Rb2Tl4O7 (P-31m) by r2SCAN shifted to the HSE06 gap → n(E ⊥ c) at 589 nm 2.52, refractive index n$_{c}$ at 589 nm 2.34
ordered Hg$_{0.5}$Zn$_{0.5}$O (Pna2$_{1}$, orthorhombic) by DFT (r2SCAN) → formation energy per atom -0.9 eV per atom
RaBi6O4(PO4)4 (P-1) by DFT (r2SCAN) → V/N 14 Å³/atom
CsTlInCl3 (C2/m) by r2SCAN+rVV10 → DOS effective mass m$_{d}$* of the conduction band 2.0 m_e, effective conduction band density of states (300 K) 7.2e+19 per cm³, splitting between the lowest and second-lowest conduction bands 0.48 eV, hole effective mass 1.0 m_e, hole DOS effective mass 1.7 m_e, valence band effective density of states N$_{v}$ at 300 K 5.8e+19 per cm³
Y$_{2}$PS (R$\bar{3}$m, rhombohedral) by DFT (r2SCAN) → T$_{lum}$ (film thickness 10 nm) 85 %, width of the hyperbolic region 0.00 eV, average interband contribution to Im(ε) in the 800–2500 nm range 2.1
BaAg2InSe4 (I-42m) by r2SCAN+rVV10 → bulk modulus K 48 GPa
Y$_{2}$PdPt (P2$_{1}$/m, monoclinic) by DFT (r2SCAN) → calculated E$_{g}$^SOC 0.00 eV
YScGaAl (F$\bar{4}$3m, cubic) by DFT (r2SCAN) → interband ε$_{2}$ at 0.5 eV 7.3, interband ε$_{2}$ at 0.75 eV 12, interband ε$_{2}$ at 1 eV 25, interband ε$_{2}$ at 1.25 eV 34, interband ε$_{2}$ at 1.5 eV 38, interband ε$_{2}$ at 2 eV 27
U$_{3}$Cu$_{4}$Ge$_{4}$ (Immm, orthorhombic) by DFT (r2SCAN) → uranium 6d density of states at the Fermi energy per eV per uranium atom 0.20, uranium 5f density of states at the Fermi energy per eV per uranium atom 1.18, copper 3d density of states at the Fermi energy per eV per copper atom 0.056, germanium 4s density of states at the Fermi energy per eV per germanium atom 0.006, germanium 4p density of states at the Fermi energy per eV per germanium atom 0.11
C$_{6}$H$_{12}$O$_{2}$ (P$\bar{1}$, triclinic) by r2SCAN + SOC → valence-band spin splitting Δ$_{v}$ 0.00 meV, valence-band spin-splitting constant 0.00 eV Å, spin splitting Δ$_{CB}$ 0.00 meV, k-linear conduction-band spin-splitting coefficient 0.00 eV Å
Ca2Ir4SnGe3 (P-4m2) by DFT (r2SCAN) → Ca-site V$_{zz}$ 1.03 ×10²¹ V/m², η$_{Q}$(Ca) 0.17, Ca NQCC (absolute value) 1.01 MHz, highest nuclear quadrupole resonance frequency of calcium 0.217 MHz, Sn-site V$_{zz}$ -12.0 ×10²¹ V/m², η$_{Q}$(Sn) 0.00
Pd$_{5}$AgP$_{2}$ (Immm, orthorhombic) by DFT (r2SCAN) → 400–700 nm absorption cross section per volume of a sphere in water in the small-particle limit 23 μm²/μm³, 700–1350 nm absorption cross section per volume of a sphere in water in the small-particle limit 5.5 μm²/μm³